Task: estimate the PBE result for a sheet of ZnIn2S4 (-2.4% biaxial strain in its plane) (remark: doubtful).
Answer: electron work function 4.09 eV

Q: What does PBEsol give for an atomically thin sheet of TiTe₂?
A: The electron work function is 5.23 eV.

Task: estimate the vdW-DF-cx result for an atomically thin sheet of SnGeBi₄Se₈ (remark: doubtful).
Answer: electron work function 5.71 eV

Task: estimate the PBEsol result for a sheet of HfSnSe2Te2 (+1% biaxial strain in its plane) (remark: doubtful).
Answer: electron work function 5.41 eV

Q: What does LDA give for a sheet of TiSSe (remark: doubtful)?
A: The electron work function is 5.53 eV.

Q: What does r2SCAN give for an atomically thin sheet of WTaTe₄?
A: The electron work function is 4.99 eV.

Q: What does LDA give for a sheet of HfZrTaSe6?
A: The electron work function is 5.22 eV.

Q: What does r²SCAN+D3(BJ) give for an atomically thin sheet of In₂Te₃?
A: The electron work function is 5.51 eV.

Q: What does PBEsol give for an atomically thin sheet of Sn₂ZrHfTe₈?
A: The electron work function is 5.18 eV.

Q: What does PBE give for a sheet of NbMoS4?
A: The electron work function is 6.00 eV.

Q: What does PBE give for a sheet of CrTaSe4?
A: The electron work function is 4.99 eV.

Task: estimate the PBEsol result for an atomically thin sheet of TiSe₂.
Answer: electron work function 5.34 eV

Q: What does PBEsol give for an atomically thin sheet of SnHfS₂Se₂ (+1.6% equibiaxial in-plane strain)?
A: The electron work function is 6.22 eV.

Task: estimate the PBEsol result for a sheet of VSnSe4 (-0.5% uniaxial strain in its plane, at right angles to a shortest lattice vector).
Answer: electron work function 5.41 eV

Task: estimate the PBE result for an atomically thin sheet of VS₂.
Answer: electron work function 5.44 eV

Task: estimate the PBE result for an atomically thin sheet of WS₂.
Answer: electron work function 5.67 eV

Task: estimate the PW91 result for an atomically thin sheet of PtSnZr₂Te₈.
Answer: electron work function 4.76 eV

Q: What does PW91 give for a sheet of BiInSe3 (remark: doubtful)?
A: The electron work function is 5.95 eV.

Task: estimate the r2SCAN result for an atomically thin sheet of NbWS₃Se (remark: doubtful).
Answer: electron work function 5.99 eV

Task: estimate the PBEsol result for an atomically thin sheet of ReSeTe (remark: doubtful).
Answer: electron work function 3.51 eV

Q: What does PBEsol give for an atomically thin sheet of W₃NbSe₆Te₂ (remark: doubtful)?
A: The electron work function is 4.96 eV.

Q: What does PBEsol give for a sheet of HfZrSn2Se8 (-2.4% uniaxial strain in its plane, at right angles to a shortest lattice vector)?
A: The electron work function is 5.74 eV.

Q: What does PBE give for a sheet of WMoTe4 (+2% biaxial strain in its plane)?
A: The electron work function is 4.53 eV.

Task: estimate the optB88-vdW result for an atomically thin sheet of ReMoSe₄ (uniaxially strained by +0.75% along a shortest lattice vector).
Answer: electron work function 4.56 eV

Task: estimate the LDA result for an atomically thin sheet of VSSe (-0.5% equibiaxial in-plane strain) (remark: doubtful).
Answer: electron work function 5.47 eV

Task: estimate the LDA result for an atomically thin sheet of VZrHfSe₆.
Answer: electron work function 5.76 eV

Q: What does PBE give for an atomically thin sheet of ReMo₂WS₈ (+1.2% equibiaxial in-plane strain)?
A: The electron work function is 4.35 eV.

Q: What does r2SCAN give for a sheet of TaMoSe4 (+2% uniaxial strain in its plane, at right angles to a shortest lattice vector, other dimensions held)?
A: The electron work function is 5.63 eV.

Q: What does optB86b-vdW give for a sheet of VNbS4?
A: The electron work function is 6.14 eV.

Task: estimate the PBE result for an atomically thin sheet of TaZrHfS₆.
Answer: electron work function 5.21 eV

Q: What does PBEsol give for a sheet of ZrSnS2Se2 (remark: doubtful)?
A: The electron work function is 6.02 eV.

Task: estimate the PBEsol result for an atomically thin sheet of ReWS₄.
Answer: electron work function 4.37 eV